wurtzite LiCl, applied [0001]–[11-20] shear of +4.5%
functional: LDA
minimum optical phonon frequency ω_min at the Γ point (imaginary modes negative): 77.58 cm⁻¹

MgZnO2 [P3m1, No. 156]
functional: rigid-ion Morse (force field)
minimum optical phonon frequency ω_min at the Γ point (imaginary modes negative): 135.7 cm⁻¹

cubic perovskite LaAlO3, uniaxial strain ε = +1.5% along [111]
functional: PBEsol
minimum optical phonon frequency ω_min at the Γ point (imaginary modes negative): 129.9 cm⁻¹

NiCr2S4 [Fd-3m, No. 227]
functional: PET-OMat-S (machine-learned potential)
minimum optical phonon frequency ω_min at the Γ point (imaginary modes negative): -79.68 cm⁻¹